- sphalerite-type CdTe: DFT (PBEsol) effective mass of electrons 0.05 m0; vs measured: electron mass 0.11 m_e (298 K)
- In2AlPAs2 (space group I-4m2, #119): DFT (PBE) effective mass of electrons 0.03 m0
- zinc-blende SiGe, at 1 GPa: mBJ effective mass of electrons 0.29 m0
- K2Te (space group Fm-3m): PBE+D3(BJ) effective mass of electrons 0.27 m0
- LiNO3 (space group R-3c, #167): GLLB-SC (remark: doubtful) effective mass of electrons 2.55 m0
- SrAlGeH (space group P3m1, #156), +1% (0001) biaxial strain: DFT (PBEsol) effective mass of electrons 0.22 m0
- HAlO2 (space group Pmn21, #31), -1.5% (001) biaxial strain: DFT (PBE) effective mass of electrons 0.39 m0
- MgZnF4 (space group I41md, #109): DFT (PBEsol) effective mass of electrons 0.49 m0
- cubic InP (space group F-43m, #216), uniaxially strained by -2.4% along [110]: TPSS effective mass of electrons 0.05 m0; vs measured: unstrained InP (F-43m): electron mass 0.08 m_e (300 K)
- 2H-SiC, shear strain of +2.25% between the [0001] and [11-20] directions: r2SCAN+rVV10 effective mass of electrons 0.35 m0; vs measured: unstrained SiC (α, P63mc): electron mass 0.6 m_e (averaged effective mass)
- rutile SnO2 (space group P42/mnm), -1.5% biaxial strain in the (001) plane: DFT (PBE) effective mass of electrons 0.17 m0; vs measured: unstrained SnO2 (P42/mnm): electron mass 0.3 m_e (density-of-states)
- Mg3P2 (space group P-3m1, #164): AM05 effective mass of electrons 0.33 m0